Simulation summary

low-density non-crystalline InGaZnO4 (mass density 4.75 g/cm³), O atom (neighbours Ga at 1.92 Å (which has 3 O), Zn at 2.03 Å (4 O), In at 2.23 Å (5 O), In at 2.33 Å (5 O); 2.68 Å from the defect) at interstitial H (charge -1; as H on metal; nearest metals Ga at 1.6 Å, In at 2.2 Å, Zn at 3.5 Å, Zn at 3.8 Å and In at 4.0 Å) / LAK on r2SCAN geometries (remark: such values missed their lab check; a learned potential made the glass; usually not the lowest form at this charge) / quadrupole coupling C_Q of ¹⁷O -3.00 MHz / field-gradient asymmetry η 0.64
am-SiO2 with a surface OH concentration of 4.1 per nm², Cl atom (in Cl3Ta; bonded to Ta; accepting an H bond from O; Cl-Ta 2.33 Å; one of 2 alike) of the adsorbed product of the step O-H* + O-TaCl4* → (O)2TaCl3* + HCl (earlier: TaCl5 binds at O-H and loses Cl as HCl), adsorption density 0.69 nm⁻² / PBEsol ΔSCF on r2SCAN+rVV10 geometries (remark: not checked against measurements; one small patch, and a learned potential made the glass; the surface is metastable, as it has a lower form; the product may have lower forms) / core-level Cl 2p3/2 binding-energy shift (relative to Cl bonded to Ta in gaseous TaCl5, the mean over its unlike such atoms) -0.50 eV
m-HfO2, interstitial Au, at the chemical-potential limit giving the lowest formation energy, Δμ(Au) = 0 eV (elemental reference) / r2SCAN with HSE06 band edges (remark: a lower state may be missing; not checked against measurements) / formation energy with Fermi level at valence band top (charge +2) 0.93 eV / formation energy with Fermi level at valence band top (charge +1) 3.01 eV / formation energy with Fermi level at valence band top (charge 0) 6.87 eV / formation energy with Fermi level at valence band top (charge -1) 10.36 eV / formation energy with Fermi level in mid gap 5.85 eV
pristine ruthenium (0001) substrate, N atom (in C2H6N; bonded to 2 C, and to Ru of the surface) of reacted W(NtBu)2(NMe2)2 (split into C10H24N3W (on Ru) and C2H6N (on Ru)), adsorption density 0.63 nm⁻² / RPBE ΔSCF on r2SCAN+rVV10 geometries (remark: its lab check passed, but had no case like this; other products may be lower) / core-level N 1s binding energy (from the Fermi level, calibrated to one measured line) 397.47 eV
diamond cubic Si, substitutional Sc, N↑ − N↓ equivalent to 0 μB at q = +1 and 1 μB at q = 0, higher-lying local minimum at q = 0 / HSE06 + one-dimensional multiphonon theory (remark: it has rearranged away from the named sites; other routes probably dominate; such values missed their lab check badly, and real capture can be far faster) / direct multiphonon capture cross-section at 300 K (hole capture at charge 0) 4.3e-18 cm² / direct multiphonon capture cross-section at 150 K (hole capture at charge 0) 3.6e-19 cm² / direct multiphonon capture cross-section at 450 K (hole capture at charge 0) 2.2e-17 cm² / direct multiphonon capture coefficient at 300 K (hole capture at charge 0) 6.6e-11 cm³/s / activation energy of the capture cross-section near 300 K (hole capture at charge 0) 0.11 eV